Calculated properties

Mn2CrO4 (P-1) was studied in DFT-HSE06, where its calculated Eg^dir equals 2.31 eV. C12H8CuN5S2 (P-1) was studied in DFT-HSE06, where its calculated Eg^dir equals 3.25 eV and its calculated electronic band gap Eg with SOC included equals 3.24 eV.